When a neutral S monovacancy (site 2 of 3) in ordered Mg0.2Cd0.8S (I-4m2) (supercell size: 30 atoms, reference: pure elements) is calculated with optB88-vdW (remark: doubtful: it includes the strain energy of another functional's geometry), the defect formation energy is 2.29 eV.
When the neutral Sn self-interstitial in Ti6Sn2O (P-3m1) (supercell size: 27 atoms, reference: pure elements) is calculated with MACE-MPA-0 (machine-learned potential), the defect formation energy is 5.11 eV.
When a neutral Sc monovacancy in ScAuO3 (Cmmm) (supercell size: 30 atoms, reference: pure elements) is calculated with MACE-MPA-0 (machine-learned potential), the defect formation energy is 11.39 eV.
We ran r2SCAN+D3(BJ) on neutral Li in an interstitial position in RbNaPtAs2 (C2/c) (supercell size: 30 atoms, reference: pure elements) and found that its defect formation energy is 0.65 eV.
We ran BEEF-vdW on neutral O in an interstitial position in Ga5AlN3Sb3 (Cm) (supercell size: 36 atoms, reference: pure elements) (remark: doubtful: it includes the strain energy of another functional's geometry) and found that its defect formation energy is -2.46 eV.
When a neutral C interstitial in Th7Te12 (P-6) (38-atom cell, Te-rich) is calculated with HSE06 (remark: doubtful: it includes the strain energy of another functional's geometry), the defect formation energy is 0.44 eV.
We ran LDA on the neutral Po self-interstitial in NiPo (P63/mmc) (32-atom cell, Ni-rich growth conditions) (remark: doubtful: it includes the strain energy of another functional's geometry) and found that its defect formation energy is 4.99 eV.
We ran r²SCAN on neutral Pd on the P site (4-fold site) in Ca2Pt2Pd2P3 (I-4m2) (supercell size: 36 atoms, reference: pure elements) and found that its defect formation energy is 3.27 eV.
We ran MACE-MPA-0+D3(BJ) (machine-learned potential) on a neutral Bi monovacancy in KBiS2 (P-3m1) (supercell size: 36 atoms, reference: pure elements) and found that its defect formation energy is 3.88 eV.
When a neutral Co monovacancy in LaCoN3 (C2/m) (supercell size: 30 atoms, reference: pure elements) is calculated with MACE-MPA-0 (machine-learned potential), the defect formation energy is 0.83 eV.
We ran r²SCAN on a neutral Al monovacancy (site 2 of 2) in PdAl3 (Pnma) (32-atom cell, Pd-rich growth conditions) (remark: doubtful) and found that its defect formation energy is 0.72 eV.
We ran r²SCAN on a neutral W monovacancy in WO3 (P-421m) (32-atom cell, W-rich growth conditions) and found that its defect formation energy is 13.84 eV.
When a neutral Hf monovacancy in HfSnS4 (C2/m) (supercell size: 36 atoms, reference: pure elements) is calculated with rVV10, the defect formation energy is 6.68 eV.
We ran r²SCAN on the neutral Sn self-interstitial in Ag6InSn (P-6m2) (supercell size: 24 atoms, reference: pure elements) (remark: doubtful) and found that its defect formation energy is 2.95 eV.
When the neutral H self-interstitial in K2MgCoH6 (P-3) (supercell size: 30 atoms, reference: pure elements) is calculated with GGA-PBEsol, the defect formation energy is -0.28 eV.
When the neutral Cd self-interstitial in KAg3CdC6N6 (P312) (supercell size: 34 atoms, reference: pure elements) is calculated with r²SCAN (remark: doubtful: it relaxed to a cell whose proportions differ from the given one's by over 8%), the defect formation energy is 0.90 eV.
When neutral B on the Ni site in LaNi3GaB (P-31m) (supercell size: 36 atoms, reference: pure elements) is calculated with r²SCAN, the defect formation energy is 2.26 eV.
When a neutral Sc vacancy (site 2 of 3) in Sc5SiTe5 (P-1) (33-atom cell, from the pure elements) is calculated with MACE-MPA-0 (machine-learned potential), the defect formation energy is 2.94 eV.
When a neutral In monovacancy in Ca3InNSb2 (Immm) (supercell size: 35 atoms, reference: pure elements) is calculated with PET-OMAD-S (machine-learned potential), the defect formation energy is 1.83 eV.
We ran GGA-PBEsol on a neutral As monovacancy (3-fold site) in Sr3Cu4As4 (P-3m1) (supercell size: 33 atoms, reference: pure elements) and found that its defect formation energy is 3.54 eV.
When a neutral O interstitial in Hg8STe7 (Fmm2) (32-atom cell, from the pure elements) is calculated with r²SCAN, the defect formation energy is -0.33 eV.
We ran r²SCAN on a neutral Ce monovacancy (14-fold site) in Ce5Fe2B6 (R-3m) (supercell size: 52 atoms, reference: pure elements) (remark: doubtful: this method may have relaxed the cell to another structure than the given one) and found that its defect formation energy is 2.20 eV.
We ran WC on a neutral Sc-on-Zr antisite (next to 5 Mg, 1 Sc and 6 Zr) in Mg3ScZr2 (C2/m) (36-atom cell, from the pure elements) (remark: doubtful: it includes the strain energy of another functional's geometry) and found that its defect formation energy is -0.06 eV.
When neutral La on the Ca site in Ca2LaTaO6 (R-3) (supercell size: 30 atoms, reference: pure elements) is calculated with HSE06, the defect formation energy is 0.54 eV.